Computed values

1. Nb₂CN (R3̄m), +0.5% biaxial strain parallel to (101̄0): GGA-PBEsol DOS within ~0.2 eV of EF 0.317 states/eV per atom, mean Fermi speed 7.347 10⁵ m/s, total energy per atom referenced to zero strain 0.936 meV atom⁻¹, mean in-plane stress (negative in compression) 2.997 GPa
2. Zn₇S₄Se₃ (R3m): r²SCAN atomic volume 21 Å^3/atom
3. HfTiN2 (P4/mmm), at 4 GPa: SCAN atomic volume 10 Å^3/atom
4. ordered HgS₀.₅Se₀.₅ (P6₃mc): PET-MAD-S 1.6 (machine-learned potential) lowest optical phonon frequency at Γ (imaginary shown as negative) 18.63 1/cm
5. BeAl (P-6m2): LDA atomic volume 12 Å^3/atom
6. HfZr₂NbO₈ (Pmm2), -1.6% uniaxial strain parallel to [001]: GGA-PBE longest Hf–X distance (X = first-shell neighbor) 2.076 Å, mean strain normal to the load axis 0.168 %
7. FeSi-type cobalt monosilicide, -2% uniaxial strain parallel to [001]: GGA-PBEsol calculated bandgap energy 0.0 eV
8. manganese phosphorus trisulfide, isolated sheet: HSEsol (remark: not the ground state) max. atomic spin moment ms 4.440 Bohr magnetons
9. Ba₃Sn₂TiO₉ (P4/mmm): rigid-ion Morse (force field) elastic stiffness c44 106.6 GPa, Poisson's ratio (Hill) 0.254, longitudinal wave speed cL in a polycrystal 6.393 km/s, polycrystalline transverse sound velocity 3.671 km/s, elastic-constant Debye temperature TD 508.0 K
10. Ga6PN5 (P31m), +1% biaxial strain in the (0001) plane: GGA-PBEsol lowest optical phonon frequency at Γ (imaginary shown as negative) 120.5 1/cm
11. Se (Pbam): PBE+D3(BJ) DOS within ~0.2 eV of EF 0.471 states/eV per atom, mean Fermi speed 10.27 10⁵ m/s, total-energy difference E − E_P3221 98.91 meV atom⁻¹
12. In₅NAs₄ (Cm): LAK (remark: doubtful: it includes the strain energy of another functional's geometry) enthalpy of formation -0.3 eV per atom
13. ordered Cd₀.₂₅Hg₀.₇₅S₀.₂₅Te₀.₇₅ (Pmm2): Stillinger-Weber (force field) lowest optical phonon frequency at Γ (imaginary shown as negative) 42.10 1/cm
14. TiWMoC₂ (R3m): GGA-PBE calculated bandgap energy 0.0 eV
15. Ga₂AlN₃ (P3m1): GGA-PBEsol lowest optical phonon frequency at Γ (imaginary shown as negative) 121.5 1/cm, average electronic part of the relative permittivity 5.410
16. Ta₂Mo₂TiC₅ (I4/mmm): r²SCAN atomic volume 11 Å^3/atom